| Formula | Case | Theory | Remark | Result |
|---|---|---|---|---|
| amorphous SiO2 surface with an OH density of 4.1 nm⁻² | Mo(C6H6)2 adsorbed on a full inhibitor layer of bis(dimethylamino)dimethylsilane (bound by SiMe2(NMe2)2 + H* → SiC4H12N* + C2H7N; 2.1 per nm²), supercell area 1.45 nm², p_gas = 10 Pa | transition-state theory on optB88-vdW//r2SCAN+rVV10 | not checked against measurements; a structure isn't fully relaxed; one patch of a glass that a learned potential made; the slab has a lower form; with estimated vibrations | log10 of the equilibrium fractional coverage by the intact molecule, ignoring reactions (250 °C) -3.7 |
| clean W(110) surface | SiH2I2 adsorbed on a full inhibitor layer of butanethiol (bound by BuSH → C4H9* + S* + ½ H2; 2.7 per nm²), supercell area 1.48 nm², p_gas = 10 Pa | transition-state theory on rev-vdW-DF2//r2SCAN+rVV10 | not checked against measurements; with estimated vibrations | log10 of the equilibrium fractional coverage by the intact molecule, ignoring reactions (400 °C) -9.8 |
| β-Si3N4(0001) with 6.0 OH and 6.0 NH per nm² | butanethiol adsorbed, 1.50 nm² cell, gas at 10 Pa | transition-state theory on HSE06-D3(BJ)//r2SCAN+rVV10 | not checked against measurements; the slab has a lower form | log10 of the equilibrium fractional coverage by the intact molecule, ignoring reactions (250 °C) -7.6 |
| clean Ru(0001) surface | HfCl4 adsorbed on a full inhibitor layer of hexafluoroacetylacetone (enol) (bound by Hhfac → C5HO2F6* + ½ H2; 2.5 per nm²), less one molecule per cell,, supercell area 1.57 nm², p_gas = 10 Pa | transition-state theory on r2SCAN+rVV10 | not checked against measurements; with estimated vibrations | log10 of the equilibrium fractional coverage by the intact molecule, ignoring reactions (250 °C) 0.0 |
| clean Mo(110) surface | MoCl5 adsorbed on a full inhibitor layer of diethyl sulfide (bound by Et2S → C2H5S* + C2H5*; 2.6 per nm²), less one molecule per cell,, supercell area 1.54 nm², p_gas = 10 Pa | transition-state theory on r2SCAN+rVV10 | not checked against measurements; the reference layer relaxed to a lower form; with estimated vibrations | log10 of the equilibrium fractional coverage by the intact molecule, ignoring reactions (400 °C) 0.0 |
| clean Cu(111) surface | trimethylamine adsorbed, supercell area 0.88 nm², p_gas = 10 Pa | transition-state theory on optB88-vdW//r2SCAN+rVV10 | not checked against measurements | log10 of the equilibrium fractional coverage by the intact molecule, ignoring reactions (250 °C) -4.6 |
| amorphous HfO2 surface with an OH density of 6.7 nm⁻² | H2O adsorbed on a full inhibitor layer of hexamethyldisilazane (bound by SiMe3(NHSiMe3) + H* → SiC3H9* + SiC3H11N; 2.5 per nm²), supercell area 1.19 nm², p_gas = 10 Pa | transition-state theory on optB88-vdW//r2SCAN+rVV10 | r2SCAN+rVV10 missed its lab check on layers' densities and losses; one patch of a glass that a learned potential made | log10 of the equilibrium fractional coverage by the intact molecule, ignoring reactions (250 °C) -3.7 |
| Cu2O(100) with a bridging OH density of 5.6 nm⁻², as a model of the native oxide on Cu | HfCl4 adsorbed on a full inhibitor layer of butanethiol (bound by BuSH + OH* → C4H9S* + H2O; 5.6 per nm²), less one molecule per cell,, supercell area 1.43 nm², p_gas = 10 Pa | transition-state theory on optB88-vdW//r2SCAN+rVV10 | not checked against measurements; with estimated vibrations | log10 of the equilibrium fractional coverage by the intact molecule, ignoring reactions (250 °C) -8.1 |
| amorphous Al2O3 surface with an OH density of 7.2 nm⁻² | H2 adsorbed on a full inhibitor layer of hexamethyldisilazane (bound by SiMe3(NHSiMe3) + H* → SiC3H9* + SiC3H11N; 2.7 per nm²), supercell area 1.11 nm², p_gas = 10 Pa | transition-state theory on ωB97M-V//r2SCAN+rVV10 | r2SCAN+rVV10 missed its lab check on layers' densities and losses; one patch of a glass that a learned potential made; the slab has a lower form | log10 of the equilibrium fractional coverage by the intact molecule, ignoring reactions (250 °C) -8.0 |
| hydroxylated monoclinic ZrO2(-111), with 4.5 bridging OH per nm² | butanethiol adsorbed, 1.33 nm² cell, gas at 10 Pa | transition-state theory on HSE06-D3(BJ)//r2SCAN+rVV10 | not checked against measurements; includes a rearrangement of the surface | log10 of the equilibrium fractional coverage by the intact molecule, ignoring reactions (250 °C) -1.1 |
| H-passivated Si(100)-2×1 with each dimer atom bonded to one H | dichlorobis(cyclopentadienyl)hafnium adsorbed, supercell area 1.18 nm², p_gas = 10 Pa | transition-state theory on r2SCAN+rVV10 | not checked against measurements | log10 of the equilibrium fractional coverage by the intact molecule, ignoring reactions (250 °C) -9.1 |